Computed values

La2VN2 (C2/m) | DFT (r2SCAN) | intraband plasma frequency: 2.32 eV | rms electron group velocity at EF: 2.61 ×10⁵ m/s | product of electrical resistivity ρ and carrier mean free path λ: 26.0 ×10⁻¹⁶ Ω m² | minimum plasma frequency: 1.86 eV | largest principal value of ωp: 2.77 eV | product of resistivity and electron mean free path along the most favourable axis: 19.7 ×10⁻¹⁶ Ω m²
Au2 Ca1 Ga1 (Pnma) | DFT (r2SCAN) | intraband plasma frequency: 3.43 eV | rms electron group velocity at EF: 5.93 ×10⁵ m/s | product of electrical resistivity ρ and carrier mean free path λ: 26.6 ×10⁻¹⁶ Ω m² | minimum plasma frequency: 2.40 eV | largest principal value of ωp: 4.42 eV | product of resistivity and electron mean free path along the most favourable axis: 17.2 ×10⁻¹⁶ Ω m²
ScCu2Ga2 (Immm) | DFT (r2SCAN) | intraband plasma frequency: 5.30 eV | rms electron group velocity at EF: 7.10 ×10⁵ m/s | product of electrical resistivity ρ and carrier mean free path λ: 13.1 ×10⁻¹⁶ Ω m² | minimum plasma frequency: 4.60 eV | largest principal value of ωp: 6.46 eV | product of resistivity and electron mean free path along the most favourable axis: 9.13 ×10⁻¹⁶ Ω m²
Ag2 Sc2 Y1 (Cmcm) | DFT (r2SCAN) | intraband plasma frequency: 3.38 eV | rms electron group velocity at EF: 3.12 ×10⁵ m/s | product of electrical resistivity ρ and carrier mean free path λ: 14.8 ×10⁻¹⁶ Ω m² | minimum plasma frequency: 2.60 eV | largest principal value of ωp: 3.86 eV | product of resistivity and electron mean free path along the most favourable axis: 12.5 ×10⁻¹⁶ Ω m²
Ni5 Pt2 Rh2 (C2/m) | DFT (r2SCAN) | intraband plasma frequency: 5.08 eV | rms electron group velocity at EF: 3.63 ×10⁵ m/s | product of electrical resistivity ρ and carrier mean free path λ: 8.86 ×10⁻¹⁶ Ω m² | minimum plasma frequency: 4.72 eV | largest principal value of ωp: 5.40 eV | product of resistivity and electron mean free path along the most favourable axis: 8.00 ×10⁻¹⁶ Ω m²
BaNiIrP2 (I-4m2) | DFT (r2SCAN) | intraband plasma frequency: 4.40 eV | rms electron group velocity at EF: 4.62 ×10⁵ m/s | product of electrical resistivity ρ and carrier mean free path λ: 12.8 ×10⁻¹⁶ Ω m² | minimum plasma frequency: 3.08 eV | largest principal value of ωp: 4.92 eV | product of resistivity and electron mean free path along the most favourable axis: 10.1 ×10⁻¹⁶ Ω m²
La6GeP2Se3 (C2/m) | r2SCAN+rVV10 | intraband plasma frequency: 3.52 eV | rms electron group velocity at EF: 6.46 ×10⁵ m/s | product of electrical resistivity ρ and carrier mean free path λ: 26.1 ×10⁻¹⁶ Ω m² | minimum plasma frequency: 3.37 eV | largest principal value of ωp: 3.63 eV | product of resistivity and electron mean free path along the most favourable axis: 24.6 ×10⁻¹⁶ Ω m²
Au1 Cr2 S4 (Fd-3m) | DFT (r2SCAN) | intraband plasma frequency: 2.21 eV | rms electron group velocity at EF: 3.04 ×10⁵ m/s | product of electrical resistivity ρ and carrier mean free path λ: 33.8 ×10⁻¹⁶ Ω m² | current spin polarisation P: 23 %
Ca2 Cu1 N2 Rh1 (Pmmm) | DFT (r2SCAN) | intraband plasma frequency: 4.03 eV | rms electron group velocity at EF: 4.74 ×10⁵ m/s | product of electrical resistivity ρ and carrier mean free path λ: 19.2 ×10⁻¹⁶ Ω m² | minimum plasma frequency: 0.64 eV | largest principal value of ωp: 6.69 eV | product of resistivity and electron mean free path along the most favourable axis: 8.07 ×10⁻¹⁶ Ω m²
CrNi14Cu (P4/mmm) | DFT (r2SCAN) | intraband plasma frequency: 4.42 eV | rms electron group velocity at EF: 2.68 ×10⁵ m/s | product of electrical resistivity ρ and carrier mean free path λ: 8.74 ×10⁻¹⁶ Ω m² | minimum plasma frequency: 3.90 eV | largest principal value of ωp: 4.66 eV | product of resistivity and electron mean free path along the most favourable axis: 8.21 ×10⁻¹⁶ Ω m²
Ge2 Ni1 P3 (Imm2) | DFT (r2SCAN) | intraband plasma frequency: 3.26 eV | rms electron group velocity at EF: 5.42 ×10⁵ m/s | product of electrical resistivity ρ and carrier mean free path λ: 26.8 ×10⁻¹⁶ Ω m² | minimum plasma frequency: 2.80 eV | largest principal value of ωp: 3.90 eV | product of resistivity and electron mean free path along the most favourable axis: 18.3 ×10⁻¹⁶ Ω m²
Ca12Cu6Ga (Im-3) | DFT (r2SCAN) | intraband plasma frequency: 2.28 eV | rms electron group velocity at EF: 2.78 ×10⁵ m/s | product of electrical resistivity ρ and carrier mean free path λ: 28.2 ×10⁻¹⁶ Ω m²
Ca3 In1 O1 (P63/mmc) | DFT (r2SCAN) | intraband plasma frequency: 2.45 eV | rms electron group velocity at EF: 4.04 ×10⁵ m/s | product of electrical resistivity ρ and carrier mean free path λ: 35.2 ×10⁻¹⁶ Ω m² | minimum plasma frequency: 1.98 eV | largest principal value of ωp: 3.18 eV | product of resistivity and electron mean free path along the most favourable axis: 21.4 ×10⁻¹⁶ Ω m²
Ti3Pt2Ga (P4/mmm) | DFT (r2SCAN) | intraband plasma frequency: 3.55 eV | rms electron group velocity at EF: 3.69 ×10⁵ m/s | product of electrical resistivity ρ and carrier mean free path λ: 15.1 ×10⁻¹⁶ Ω m² | minimum plasma frequency: 2.54 eV | largest principal value of ωp: 3.96 eV | product of resistivity and electron mean free path along the most favourable axis: 12.4 ×10⁻¹⁶ Ω m²
C2 Nb1 Ta1 (R-3m) | DFT (r2SCAN) | intraband plasma frequency: 7.11 eV | rms electron group velocity at EF: 8.14 ×10⁵ m/s | product of electrical resistivity ρ and carrier mean free path λ: 8.22 ×10⁻¹⁶ Ω m² | minimum plasma frequency: 6.63 eV | largest principal value of ωp: 7.34 eV | product of resistivity and electron mean free path along the most favourable axis: 7.87 ×10⁻¹⁶ Ω m²
Mn1 Nb4 Pt5 (P4/mmm) | DFT (r2SCAN) | intraband plasma frequency: 4.85 eV | rms electron group velocity at EF: 5.93 ×10⁵ m/s | product of electrical resistivity ρ and carrier mean free path λ: 13.7 ×10⁻¹⁶ Ω m² | minimum plasma frequency: 2.77 eV | largest principal value of ωp: 5.61 eV | product of resistivity and electron mean free path along the most favourable axis: 10.6 ×10⁻¹⁶ Ω m²